Calculated properties

Q: What does LDA give for monoclinic Ta5Ge (P2/m, #10)?
A: The density of states within about 0.4 eV of the Fermi energy is 0.815 states/eV per atom.

Task: estimate the SevenNet-l3i5 (machine-learned potential) result for tetragonal Hf2MnRh (P4/mmm, #123).
Answer: softest optical mode frequency at q = 0 (negative if unstable) 33.04 cm^-1

Q: What does r²SCAN give for monoclinic TaNbAsP (Pc, #7) (under biaxial strain of +1% in the (010) plane)?
A: The volume is 16.9 Å³/atom.

Task: estimate the HSE06 result for trigonal tribarium diphosphide (Ba3P2) (P-3m1, #164) (remark: doubtful).
Answer: calculated energy band gap 0.69 eV

Q: What does PBEsol give for orthorhombic Zn3STe2 (Cmc2_1, #36)?
A: The softest optical mode frequency at q = 0 (negative if unstable) is 46.26 cm^-1, the mean high-frequency relative permittivity is 8.029, the lattice thermal conductivity (κ_xx + κ_yy + κ_zz)/3 at room temperature is 9.316 W/(m K), the directionally averaged lattice thermal conductivity at room temperature without isotope scattering is 9.742 W/(m K) and the direction-averaged n(0) is 2.834.

Q: What does LDA give for Mg2Sc2Ir4B (I4/mmm) (remark: doubtful: it includes the strain energy of another functional's geometry)?
A: The E_f is -0.67 eV atom⁻¹.

Q: What does PBEsol give for cubic MgCu2Cd (Fm-3m, #225)?
A: The volume is 15.1 Å³/atom.

Q: What does PBEsol give for La2AsTe (P4/mmm)?
A: The elastic stiffness constant C13 is 16.03 GPa, the elastic stiffness constant C33 is 173.7 GPa, the elastic stiffness constant C44 is 19.87 GPa, the direction-averaged ω_p is 3.957 eV, the free-carrier plasma energy in the ab plane is 3.972 eV and the Drude plasma frequency for light polarized along c is 3.928 eV.

Q: What does r²SCAN+rVV10 give for orthorhombic niobium monohydride (NbH) (Cccm, #66)?
A: The E_f is -0.28 eV atom⁻¹.

Task: estimate the HSE06 result for tetragonal CaPtN (P4/mmm, #123).
Answer: calculated energy band gap 0.00 eV

Q: What does r²SCAN give for tetragonal Y2BiO2 (I4/mmm, #139) (under biaxial strain of +1.2% in the (100) plane) (remark: without LO-TO splitting)?
A: The highest phonon wavenumber at q = 0 (without LO–TO splitting) is 536 cm^-1.

Task: estimate the r²SCAN result for chalcopyrite CGSe (I-42d, #122).
Answer: VRH shear modulus G 32.39 GPa, aggregate Young's modulus Y (VRH) 84.16 GPa, elastic stiffness constant C11 96.88 GPa, elastic stiffness constant C12 55.58 GPa, elastic stiffness constant C13 56.49 GPa and elastic stiffness constant C33 97.77 GPa

Q: What does PBEsol give for orthorhombic Hg4MgS4Te (Imm2, #44)?
A: The softest optical mode frequency at q = 0 (negative if unstable) is 11.44 cm^-1.

Task: estimate the WC result for BaNiZnBr6 (P312).
Answer: volume 29.9 Å³/atom

Task: estimate the rVV10 result for triclinic PCl2Br (P1, #1) (keeping the AsCl2Br lattice) (remark: without LO-TO splitting).
Answer: highest phonon wavenumber at q = 0 (without LO–TO splitting) 417 cm^-1

Task: estimate the LAK result for orthorhombic ScGaAlN3 (Imm2, #44) (under biaxial strain of -1% in the (001) plane).
Answer: calculated smallest valence-to-conduction band gap at the same k-point 2.608 eV